Calculated properties

| formula | system | functional | remark | hafnium 4f7/2 core-electron binding energy shift (ΔCEBE) from the same level in the substrate [eV] | initial-state component of the Hf 4f7/2 binding energy shift with respect to the substrate line [eV] | final-state contribution to the Hf 4f7/2 core-level shift relative to the substrate peak [eV] |
|---|---|---|---|---|---|---|
| HfO2(-111) (monoclinic, hydroxylated, 2.3 terminal OH nm⁻² + 2.3 bridging OH nm⁻²) | surface Hf atom (bonded to 6 O, and to O of the adsorbate; 1.9 Å below the adsorbate-free surface's top heavy atom) beside reacted SOCl2 (split into ClOS (on Hf and O) and Cl (on Hf)), surface coverage 0.76 nm⁻² | r2SCAN ΔSCF on r2SCAN+rVV10 geometries | its lab check passed, but had no case like this; other products may be lower; less sure for a transition metal in a compound | 0.15 | 0.09 | 0.06 |